an extra V atom in amorphous W39Si23N38 (relaxed from the largest voids, mean over sites) was studied in RPBE on r2SCAN geometries (remark: not checked against measurements; a learned potential made the glass; the glass settled further at some sites), where its solution energy with bulk vanadium as the reference state equals -0.36 eV. Within r2SCAN+rVV10, one Ar atom in HfAl₂O₅ glass (site of lowest insertion energy in one supercell, nearest atom of the unperturbed glass 2.27 Å from its center, tightest contact Ar–O 2.67 Å) (remark: not checked against measurements; a learned potential made the glass) is found to have a gas insertion energy E_ins (w.r.t. the free gas, negative for binding) of 1.07 eV and a solution-energy zero-point correction ΔE_ZPE of 0.03 eV. Sn(Si) in Ni₃Si (trinickel silicide) (space group Pm3̄m) (chemical potentials bounded by the elemental phases or spontaneous vacancy formation, competing compounds not considered) was studied in DFT-r2SCAN (remark: not checked against measurements), where its heat of solution of bulk tin at the Ni-rich limit equals -0.14 eV and its heat of solution of bulk tin at the Si-rich limit equals 1.60 eV. Auᵢ in Ta₂C (tantalum hemicarbide) (space group P3̄m1) was studied in PBEsol on r2SCAN geometries (remark: not checked against measurements), where its E_sol(Au) vs. bulk Au equals 6.55 eV. Al on Si's site in Mo3Si (space group Pm-3n) was studied in DFT-r2SCAN (remark: not checked against measurements), where its Al impurity formation energy, referenced to bulk Al and bulk Si equals 0.22 eV. Within DFT-r2SCAN, interstitial Ga in ZrSi2 (space group Cmcm) (remark: not checked against measurements; it pushes an atom of Si off its site) is found to have an E_sol(Ga) vs. bulk Ga of 2.85 eV. Within PBEsol on r2SCAN geometries, Co(O) in IrO₂ (iridium oxide) (space group P4₂/mnm) (remark: not checked against measurements) is found to have a dissolution energy of Co with bulk Co and O₂ as reference states of 5.16 eV. Within r2SCAN+rVV10 on rescaled r2SCAN geometries, I bound to the Ta vacancy in TaN (tantalum nitride) (space group P6̄2m) (lowest-energy Ta site, I coordinated by 3 N and 1 Ta, vacancy formation energy included, I from HI releasing H₂, Ta referenced to the pure element) (remark: not checked against measurements) is found to have a solution energy without ZPE correction of 8.14 eV and a solution energy with zero-point vibrational energy (ZPVE) evaluated at the r2SCAN level of 8.16 eV. Within HSE06 on r2SCAN geometries, bismuth interstitial in amorphous La₂O₃ (q = 0, ensemble mean over amorphous models, lowest-energy site in each) (remark: not checked against measurements; a learned potential made the glass; the glass settled further in some cells; this method may prefer other sites) is found to have an insertion energy relative to an isolated Bi atom of -1.47 eV. nickel interstitial in amorphous As₂Se₃ (q = 0, ensemble mean over amorphous models, lowest-energy site in each) was studied in PBEsol on r2SCAN geometries (remark: not checked against measurements; a learned potential made the glass; the guest binds to a flaw of the glass in some cells), where its solution energy with bulk nickel as the reference state equals -0.39 eV and its insertion energy relative to an isolated Ni atom equals -5.85 eV. Within HSE06 on r2SCAN geometries, an extra Ni atom in fluorosilicate glass (SiOF) with 7% F (q = 0, ensemble mean over amorphous models, lowest-energy site in each) (remark: not checked against measurements; the glass is a bond-switching model) is found to have an insertion energy relative to an isolated Ni atom of -0.33 eV. F bound to the C vacancy in TiC (titanium carbide) (space group Fm3̄m) (C vacancy creation plus F insertion beside 6 Ti, chemical potentials set by F₂ gas and pure carbon) was studied in r2SCAN+rVV10 on rescaled r2SCAN geometries (remark: not checked against measurements), where its solution energy without ZPE correction equals -3.83 eV and its solution energy with zero-point vibrational energy (ZPVE) evaluated at the r2SCAN level equals -3.81 eV. Within RPBE on r2SCAN geometries, V on Zr's site in ZrB2 (space group P6/mmm) (remark: not checked against measurements; may not be converged with the cell's size) is found to have a V impurity formation energy, referenced to bulk V and bulk Zr of 1.76 eV.